DFT results

We ran PBEsol on intermetallic ZnTi$_{2}$Mo (space group P4/mmm, No. 123) (remark: doubtful) and found that its intraband plasma energy for polarisation parallel to the c axis is 4.203 eV.
We ran PBEsol on intermetallic LaY$_{3}$Ag$_{2}$ (space group P4/mmm, No. 123) (remark: doubtful) and found that its intraband plasma energy for polarisation parallel to the c axis is 3.019 eV.